Calculated properties

[r²SCAN] Y2ScS3 [P-3m1]: calculated density = 4.42 g/cm³, formation energy ΔEcp relative to the most competing phases = 17 meV per atom, cohesive energy Ec = 5.72 eV per atom, density of states at the Fermi level = 0.48 per eV per atom
[r²SCAN] intermetallic PtAg6 [R-3m]: calculated density = 11.73 g/cm³, cohesive energy Ec = 3.24 eV per atom, density of states at the Fermi level = 0.25 per eV per atom
[r2SCAN+rVV10] Sr2Ag2NiO2Se2 [I4/mmm]: calculated density = 6.64 g/cm³, formation energy ΔEcp relative to the most competing phases = 17 meV per atom, cohesive energy Ec = 4.44 eV per atom
[r²SCAN] lanthanum titanium nitride (La4TiN5) [I4]: calculated density = 6.67 g/cm³, formation energy ΔEcp relative to the most competing phases = 102 meV per atom, cohesive energy Ec = 5.95 eV per atom, density of states at the Fermi level = 0.22 per eV per atom
[r²SCAN] intermetallic La8TiIr24Ga15 [Cmm2]: calculated density = 13.32 g/cm³, formation energy ΔEcp relative to the most competing phases = 13 meV per atom, cohesive energy Ec = 5.96 eV per atom, density of states at the Fermi level = 0.56 per eV per atom
[r²SCAN] Bi2(SeO3)3 [P21/c]: calculated density = 6.07 g/cm³, formation energy ΔEcp relative to the most competing phases = -50 meV per atom, cohesive energy Ec = 3.75 eV per atom
[r²SCAN] Hf15VO32 [Cm]: calculated density = 11.30 g/cm³, formation energy ΔEcp relative to the most competing phases = 136 meV per atom, cohesive energy Ec = 7.57 eV per atom
[r2SCAN+rVV10] MgHgSi2P4 [I-4]: calculated density = 4.04 g/cm³, formation energy ΔEcp relative to the most competing phases = 1 meV per atom, cohesive energy Ec = 3.62 eV per atom
[r²SCAN] intermetallic UFeAl2 [Cmcm]: calculated density = 8.49 g/cm³, formation energy ΔEcp relative to the most competing phases = -11 meV per atom, cohesive energy Ec = 4.60 eV per atom, density of states at the Fermi level = 0.51 per eV per atom
[r²SCAN] chalcopyrite MgSiP2: calculated density = 2.28 g/cm³, formation energy ΔEcp relative to the most competing phases = -77 meV per atom, cohesive energy Ec = 3.82 eV per atom [observed: density 2.29 g/cm³ (chalcopyrite, from lattice constants)]
[r²SCAN] Mg3Hg2Se5 [I-4m2]: calculated density = 5.24 g/cm³, formation energy ΔEcp relative to the most competing phases = 13 meV per atom, cohesive energy Ec = 2.84 eV per atom
[r²SCAN] palladium fluoride (PdF3) [P321]: calculated density = 4.77 g/cm³, formation energy ΔEcp relative to the most competing phases = 69 meV per atom, cohesive energy Ec = 3.10 eV per atom, density of states at the Fermi level = 0.23 per eV per atom
[r²SCAN] delta′-LiAl3 [Pm-3m]: calculated density = 2.28 g/cm³, formation energy ΔEcp relative to the most competing phases = 13 meV per atom, cohesive energy Ec = 3.18 eV per atom, density of states at the Fermi level = 0.30 per eV per atom
[HSEsol] yttrium copper indium telluride (Y7CuIn8Te16) [Cm]: calculated density = 5.90 g/cm³, formation energy ΔEcp relative to the most competing phases = 75 meV per atom
[r²SCAN] V2CN [R-3m]: calculated density = 6.00 g/cm³, cohesive energy Ec = 6.30 eV per atom, density of states at the Fermi level = 0.441 per eV per atom
[r²SCAN] hafnium iron nitride (Hf4FeN2) [Cmcm]: calculated density = 13.09 g/cm³, formation energy ΔEcp relative to the most competing phases = 29 meV per atom, cohesive energy Ec = 6.85 eV per atom, density of states at the Fermi level = 0.38 per eV per atom
[GGA-PBEsol] barium rhodium tantalum oxide (Ba7RhTa16O48) [P-31m]: calculated density = 7.26 g/cm³, formation energy ΔEcp relative to the most competing phases = 73 meV per atom
[r²SCAN] Sc17WMo3O36 [P1]: calculated density = 4.67 g/cm³, formation energy ΔEcp relative to the most competing phases = 29 meV per atom, cohesive energy Ec = 6.84 eV per atom
[vdW-DF-cx] niobium telluride (Nb3Te2) [I4/mmm]: calculated density = 8.08 g/cm³, formation energy ΔEcp relative to the most competing phases = -2 meV per atom, density of states at the Fermi level = 0.52 per eV per atom
[r²SCAN] CrPd8 [I4/mmm]: calculated density = 11.26 g/cm³, formation energy ΔEcp relative to the most competing phases = -7 meV per atom, cohesive energy Ec = 4.11 eV per atom, density of states at the Fermi level = 1.69 per eV per atom
[r2SCAN+rVV10] Y3TaO4Br6 [P63/m], treated as non-magnetic: calculated density = 5.39 g/cm³, cohesive energy Ec = 5.70 eV per atom
[r2SCAN+rVV10] hafnium iron silicide (Hf3Fe2Si3) [Cmcm]: calculated density = 9.94 g/cm³, formation energy ΔEcp relative to the most competing phases = 26 meV per atom, cohesive energy Ec = 6.27 eV per atom, density of states at the Fermi level = 0.42 per eV per atom
[r²SCAN] intermetallic TiPd4Zn3 [I4/mmm]: calculated density = 9.73 g/cm³, formation energy ΔEcp relative to the most competing phases = 6 meV per atom, cohesive energy Ec = 3.78 eV per atom, density of states at the Fermi level = 0.27 per eV per atom
[r²SCAN] intermetallic ZrZn2Ga [P4/mmm]: calculated density = 7.39 g/cm³, formation energy ΔEcp relative to the most competing phases = -11 meV per atom, cohesive energy Ec = 3.34 eV per atom, density of states at the Fermi level = 0.29 per eV per atom